[r²SCAN on r²SCAN+rVV10 geometries] hydroxylated (-111) surface of monoclinic HfO2 with 2.3 terminal and 2.3 bridging OH groups per nm², surface Hf atom (bonded to 6 O, and to Br of the adsorbate; 1.8 Å below the adsorbate-free surface's top heavy atom) beside the adsorbed product of the step O-H* + O-HfBr3* → (O)2HfBr2* + HBr (earlier: HfBr4 binds at O-H and loses Br as HBr), coverage 0.76 per nm² (remark: the product may have lower forms): initial-state Bader charge of Hf (no core hole) = 2.62 e, Bader charge on Hf in the core-hole state, including the charge of the hole = 2.74 e